Task: estimate the r²SCAN result for glassy Si$_{0.45}$N$_{0.55}$ (mass density 2.895 g cm⁻³) (remark: a learned potential made the glass).
Answer: static dielectric constant ε$_0$ 8.92

Task: estimate the r²SCAN+rVV10 result for glassy ZrO$_2$/Ta$_2$O$_5$-doped HfO$_2$ (12.9 mol% ZrO$_2$ and 7.5 mol% Ta$_2$O$_5$) (remark: a learned potential made the glass).
Answer: density 8.944 g cm⁻³, Young's modulus E 148 GPa, mean cation coordination number 6.48, average bond length d$_{avg}$ 2.097 angstrom and formation energy per atom (E$_{form}$) -3.62 eV atom⁻¹